Simulation summary

Q: What does transition-state theory on rev-vdW-DF2//r²SCAN+rVV10 (no better than guessing on published processes) give for the initial uptake of methoxo(methyl)bis(methylcyclopentadienyl)hafnium after the inhibitor (dimethylamino)trimethylsilane (100 Pa; a layer with a one-molecule gap in each cell wherever it stays) on clean W(110) vs. a-Si3N4 bearing 4.3 NH2/nm² and 4.3 NH/nm² (precursor supplied at 10 Pa) (remark: this method missed its lab check on sticking probabilities; first steps on ideal surfaces, not a film's selectivity; one patch of a glass that a learned potential made; the limits are for a further step that takes 1 s or no time; the slab has a lower form; this approach missed its lab check on selectivity; uptake on W(110) is rough)?
A: The lower limit of log10 of the uptake rate on W(110) over that on Si3N4 (250 °C) is 6.2, the lower limit of log10 of the uptake rate on W(110) over that on Si3N4 (350 °C) is 3.3, the upper limit of log10 of the uptake rate on W(110) over that on Si3N4 (250 °C) is 10.1 and the upper limit of log10 of the uptake rate on W(110) over that on Si3N4 (350 °C) is 9.9.